## In1 P1, P_In-P_In associate, charge +2, Cs symmetry, local vibrational mode: the 4th highest of 12 found about its light atoms, shared by the defect's P and P
r2SCAN results
remark: the defect has a further local mode, which wasn't calculated; further local modes may be missing; may depend on the cell's size and k-points
share of the mode's kinetic energy on the defect's P with the shorter distance to its nearest P: 0.44
mode KE fraction on P at 2.28 Å from the defect P (maximum over 2 such atoms): 0.12
kinetic-energy share of the mode on the defect's P lying farther from its nearest P neighbour: 0.12
mode localisation by kinetic energy fraction on the more weakly participating of 2 P neighbours 2.28 Å from the defect's P: 0.12
mode KE fraction on P at 2.29 Å from the defect P (maximum over 2 such atoms): 0.04
mode localisation by kinetic energy fraction on the more weakly participating of 2 P neighbours 2.29 Å from the defect's P: 0.04

## Ga1 N1, Ge_Ga-Mg_Ga associate, charge 0, C1 symmetry, local vibrational mode: the 2nd highest of 4, in a phonon gap
r2SCAN results
mode kinetic energy fraction on the defect Mg: 0.41
fraction of the mode's kinetic energy on a nearby Ga atom (larger contribution of 2 such atoms): 0.08
modal KE fraction (nearby Ga, lower value of 2): 0.07
kinetic energy fraction of the mode localized on a Ge atom near the defect: 0.06
normalized kinetic energy distribution (KED) weight in the mode for a neighboring N atom 2.02 Å away from the defect's Mg: 0.05
inclination to the c axis of the motion of the magnesium atom in the defect: 85 degrees

## monoclinic ZrO2 (P21/c), interstitial O next to interstitial O, charge +1, at a 3-fold site of O, C1 symmetry, local vibrational mode: the highest of 2, mainly a stretch of O-O
r2SCAN results
fraction of the mode's kinetic energy on one O atom 1.39 Å from the defect O atom: 0.51
share of the mode's kinetic energy on the defect's O with the shorter distance to its nearest O: 0.42
fraction of the mode's kinetic energy on one O atom 1.47 Å from the defect O atom: 0.03
kinetic-energy share of the mode on the defect's O lying farther from its nearest O neighbour: 0.03

## Ge, Bi_Ge-S_Ge associate, at the measured lattice, charge -1, Cs symmetry, local vibrational mode: the highest of 2, an asymmetric Ge-S-Ge stretch
r2SCAN results
mode kinetic energy fraction on the defect S: 0.78
squared amplitude of the normalised mass-weighted eigenvector on a Ge atom 2.27 Å from the defect S, larger of 2 such values: 0.10
squared amplitude of the normalised mass-weighted eigenvector on a Ge atom 2.27 Å from the defect S, smaller of 2 such values: 0.10
displacement angle θ relative to ⟨110⟩ (defect S): 0 degrees